First-principles data

formula & symmetry & system & functional & DOS near E$_{F}$ (about ±0.2 eV) [states/eV per atom] & spin polarization P close to the Fermi level [%] & largest on-site spin moment [Bohr magnetons] \\
\hline
Mn3Fe4Co2Ni & Pmmm & (110) surface, 8.0 Å film & r²SCAN & 0.768 & -57.53 & 3.643 \\